r2SCAN gives a Ga atom (bonded to 4 O; 2.41 Å from the defect) at interstitial H (charge -1; as a hydroxyl; nearest metals Ga at 2.3 Å, In at 2.4 Å, Ga at 2.4 Å, Ga at 2.6 Å and In at 3.0 Å) in InGaZnO4 in the amorphous state (remark: such values missed their lab check; a learned potential made the glass; metals trap two of the electrons, and in HSE06 such forms are almost never as stable as charge +1; includes a lasting rearrangement of the glass) a ⁷¹Ga quadrupole coupling constant (C_Q) of 18.7 MHz and an EFG asymmetry parameter η of 0.52.